Calculated properties

## rhombohedral Co3Fe2Ni2 (#160), (11-20) slab, 3.7 Å film
r²SCAN results
average DOS within approximately ±0.2 eV of the Fermi level: 0.720 states/eV per atom
spin polarisation in the vicinity of the Fermi level: -56.11 %
maximum spin magnetic moment on a single atom: 3.214 μB

## D024 Pt3Ti (#194), Cd incorporated on the Pt sublattice (site 2 of 2), 8.33% Cd
r²SCAN results
average DOS within approximately ±0.4 eV of the Fermi level: 0.609 states/eV per atom

## orthorhombic CrW2 (#63)
MS-PBEl results
remark: doubtful: it includes the strain energy of another functional's geometry
ΔH_f: 0.1 eV per atom

## powellite (CaMoO4), (101) slab, 14.2 Å film
r²SCAN results
ionization potential: 6.4 eV

## RhCo (I41/amd)
r²SCAN results
remark: doubtful
lowest zone-center optical phonon frequency (negative if imaginary): 147.6 cm-1

## tetragonal CaCo2PSi (#107), (100) slab, 7.6 Å film
r²SCAN results
E_surf: 1.7 J/m²

## tetragonal MgPtRh2 (#123), Pd incorporated on the Rh sublattice, 1 in 16
r²SCAN results
substitution energy E_sub: -0.2 eV

## monoclinic Br2H2OSZr2 (#6)
r2SCAN+D3(BJ) results
m_e*: 1.80 mₑ

## orthorhombic As3Nb5P3Ta (#44), neutral P antisite on the As site (site 3 of 3), 48-atom cell, from the pure elements
PET-MAD-S 1.6 (machine-learned potential) results
defect formation energy: -0.6 eV

## monoclinic GeN4SiZn2 (#6)
HSE results
lattice constant a: 4.429 Å
b lattice parameter: 3.086 Å
lattice parameter c: 6.445 Å

## monoclinic HfSe8TaTi2 (#8)
r2SCAN+D3(BJ) results
lattice constant a: 13.78 Å
b lattice parameter: 3.580 Å
lattice parameter c: 12.41 Å
ρ_calc: 6.607 g/cm3
average nearest-neighbor distance: 2.563 Å
lattice parameter β (conventional cell): 116.8 deg

## double perovskite MnNiO6Sc2, (010) slab, 5.3 Å film
HSE results
remark: not the ground state
magnetization M: 0.5 μB per atom

## hexagonal Ba5Cd3Zn3 (#187)
GGA-PBEsol results
ΔH_f: -0.2 eV per atom

## 2H-CuAlO2 (P63/mmc), P substituting for Cu, 1 in 8
r2SCAN+D3(BJ)-ATM results
remark: doubtful: the moment doesn't fit the electron count, so bands are partly filled on this k-mesh
net μ_spin per cell: 0.875 μB
maximum spin magnetic moment on a single atom: 0.174 μB

## tetragonal GeLaMg2Sn (#107), (100) slab, 13.2 Å film
HSE results
calculated E_gap: 0.0 eV

## orthorhombic Al3GaInP5 (#44)
GGA-PBEsol results
ΔH_f: -0.5 eV per atom

## rhombohedral Pt5W (#155), neutral Pt antisite on the W site, 24-atom cell
r²SCAN results
mean outward displacement of first-shell atoms from the defect site: 0.039 Å
greatest distance moved by any host atom: 0.075 Å

## monoclinic GaS4Zr2 (#10)
r²SCAN results
average DOS within approximately ±0.4 eV of the Fermi level: 0.312 states/eV per atom

## tetragonal AuBa2Ge3Pd4 (#115), Zn incorporated on the Au sublattice, 1 in 4
r²SCAN results
average DOS within approximately ±0.4 eV of the Fermi level: 0.501 states/eV per atom

## monoclinic C5Mo2Ti3 (#12)
HSE results
volume: 10 Å^3/atom

## tetragonal AgCu2Ni3Sn2 (#115), Au incorporated on the Ag sublattice, 1 in 4
GGA-PBEsol results
average DOS within approximately ±0.4 eV of the Fermi level: 0.507 states/eV per atom

## tetragonal Mg4NiSc5 (#123), (101) slab, 12.6 Å film
r2SCAN+rVV10 results
average DOS within approximately ±0.2 eV of the Fermi level: 0.859 states/eV per atom
spin polarisation in the vicinity of the Fermi level: 21.08 %
maximum spin magnetic moment on a single atom: 0.621 μB

## 1T'-TaTe2, La incorporated on the Ta sublattice (site 1 of 2), 1 in 9
HSE06+D3(BJ) results
average DOS within approximately ±0.4 eV of the Fermi level: 0.384 states/eV per atom

## SrCaSn (P31m), neutral Sr interstitial, 27-atom cell, from the pure elements
GGA-PBEsol results
remark: doubtful
defect formation energy: 2.6 eV

## trigonal Te (#152), (0001) slab, 4.0 Å film
HSE results
remark: doubtful
work function: 4.4 eV
measured: Te (hexagonal, P3121): work function 4.95 eV

## rhombohedral C7Cr3Ta4 (#146)
GGA-PBEsol results
average DOS within approximately ±0.4 eV of the Fermi level: 0.505 states/eV per atom
spin polarisation in the vicinity of the Fermi level: 25.97 %
modulus of rigidity (Hill average): 184.0 GPa
E_Hill: 453.4 GPa
elastic stiffness c11: 511.5 GPa
elastic stiffness c12: 137.5 GPa

## tetragonal Hf2In3Mg (#123)
PET-OMAD-S (machine-learned potential) results
elastic stiffness c44: 9.81 GPa
Poisson's ratio from the Hill-averaged bulk and shear moduli: 0.381

## omega-B2W, Ga incorporated on the B sublattice (site 2 of 3), 1 in 32
r²SCAN results
lattice constant a: 3.038 Å
lattice parameter c: 14.07 Å
mean distance between the dopant and its 3 nearest neighbours: 1.914 Å
change in average atomic volume: 2.647 %

## monoclinic Al3Zn (#12), (010) slab, 4.2 Å film
GGA-PBEsol results
work function: 4.4 eV

## monoclinic GeNSr2Zn (#11), (010) slab, 9.4 Å film
r²SCAN results
calculated E_gap: 0.0 eV

## monoclinic Cu4In (#15), Sn incorporated on the In sublattice, 1 in 6
r2SCAN+D3(BJ)-ATM results
average DOS within approximately ±0.4 eV of the Fermi level: 0.283 states/eV per atom

## rhombohedral AlAsBa2Pd6 (#166)
r²SCAN results
lattice constant a: 6.684 Å
lattice parameter c: 17.03 Å